Within DFT (PBE), SnAl₂ZnN₄ (Pm, no. 6) is found to have a theoretical band gap of 0.82 eV.

Within DFT (r2SCAN), Al₂Cu₉Ru (P3̄m1, no. 164) (at 7.5 GPa) is found to have a theoretical band gap of 0.00 eV.

A 2D sheet of WNbS₄ (-1% in-plane uniaxial strain perpendicular to the shortest lattice vector) was studied in DFT (PBEsol), where its theoretical band gap equals 0.00 eV.

Mo₄WTa₃N₄ (P4mm, no. 99) was studied in DFT (PBE), where its theoretical band gap equals 0.00 eV.

Within HSEsol, Ba2SbTaO6 (Fm-3m) is found to have a theoretical band gap of 2.57 eV.

Cu6Hg3As4S12 (R3) (+1.5% uniaxial strain along [0001]) was studied in hybrid DFT (HSE06), where its theoretical band gap equals 1.15 eV.

Within DFT (r2SCAN), InHgO₂ (P6₃/mmc, no. 194) is found to have a theoretical band gap of 0.00 eV.

Within RPBE+D3, AlGaIn₂S₆ (P6̄m2, no. 187) is found to have a theoretical band gap of 0.32 eV.

Within DFT-LDA, MgSnO₂ (P4mm, no. 99) is found to have a theoretical band gap of 1.40 eV.

Within hybrid DFT (HSE06), AlGa₃In₂Sb₆ (P3m1, no. 156) ([11̄00]–[112̄0] shear strain: +3%) (remark: doubtful: the step to a band edge, which was taken from another method's bands, may not hold here) is found to have a theoretical band gap of 0.00 eV.

Within DFT (PBE), NiPdGeSi (Pmn2₁, no. 31) (+1.6% biaxial strain parallel to (001)) is found to have a theoretical band gap of 0.00 eV.

Ba₂OI₂ (Ibam, no. 72) was studied in PW91, where its theoretical band gap equals 2.79 eV.

Within GFN1-xTB (tight binding), a 2D sheet of WNbSe₄ (biaxially strained in plane by +1%) is found to have a theoretical band gap of 0.00 eV.

PbHfBa₂O₆ (P4/mmm, no. 123) was studied in DFT (r2SCAN), where its theoretical band gap equals 0.80 eV.

Ga₂NP (P3̄m1, no. 164) was studied in WC, where its theoretical band gap equals 0.00 eV.

Within PBE0@PBE, Ga₃AlAs₄ (Cm, no. 8) (Cm atomic arrangement with 46% mixed pairs) is found to have a theoretical band gap of 2.26 eV. As measured, Ga0.75Al0.25As (alloy, F-43m) has a band gap of 1.81 eV (film, 300 K, direct, reflectivity).

Within DFT (r2SCAN), Ni₃CoSi₈ (Cmmm, no. 65) (+1.6% strain along [010], no Poisson relaxation) is found to have a theoretical band gap of 0.00 eV.

Within DFT-LDA, a 2D sheet of Zr₂N₂ClBr is found to have a theoretical band gap of 1.76 eV.

Ga2PAs (R3m) was studied in DFT (r2SCAN), where its theoretical band gap equals 1.17 eV. As measured, GaP0.5As0.5 (alloy, F-43m) has a band gap of 2.05 eV.

ScBP₂ (P3̄m1, no. 164) was studied in revTPSS, where its theoretical band gap equals 0.00 eV.

B₅P₃As₂ (R3m, no. 160) (+1.5% strain applied along the [0001] axis) was studied in hybrid DFT (HSE06), where its theoretical band gap equals 1.70 eV.

Within LDA (VWN), hexagonal close-packed Mo is found to have a theoretical band gap of 0.00 eV. In experiments on Mo (Im-3m), the band gap is 0 eV (a metal, no gap).

Cu₂Sc (I4/mmm, no. 139) (-0.8% biaxial strain parallel to (001)) was studied in DFT (PBE), where its theoretical band gap equals 0.00 eV.

AuPd (Pm3̄m, no. 221) was studied in DFT (PBEsol), where its theoretical band gap equals 0.00 eV.